Simulation summary

r²SCAN predicts that a (1 1 0)-oriented surface of Mg3NF3 in Pm-3m, cubic (terminated by a half-occupied layer of Mg2F2, with MgNF beneath) has a height of occupied surface states above the valence-band maximum (VBM) of 0.13 eV, an unoccupied surface-state position below the conduction band edge of 1.84 eV and a direction-averaged surface stress (tensile positive) of 0.9 N/m.